When the (011) surface of MnP-type PtGe (Pnma) is calculated with r2SCAN (remark: on (011), C next to Ge, H to Pt), the r2SCAN dissociative adsorption energy of CH4 (adjacent fragments) is 0.31 eV.
We ran r2SCAN on the (111) surface of Hf6Os7Al16 (Fm-3m) (remark: on the Hf side of (111), C next to Al and Hf, H to Hf) and found that its r2SCAN dissociative adsorption energy of CH4 (adjacent fragments) is -1.56 eV.